With r2SCAN, we obtain for a Si dangling bond (backed by three O) with added H near the interface of SiO2 on Si(111) (4.8 Å into the amorphous SiO2 from interface 2) (remark: one site in one model; this method missed its lab check) a Si-H bond length, charge state 0 of 1.460 angstrom, a harmonic Si–H stretching wavenumber in charge state 0 of 2342 cm^-1, an anharmonic silicon-hydrogen stretching wavenumber, charge 0 of 2278 cm^-1, a harmonic Si–D stretching frequency, charge state 0 of 1685 cm^-1 and an anharmonic Si-D stretch wavenumber at charge state 0 of 1651 cm^-1.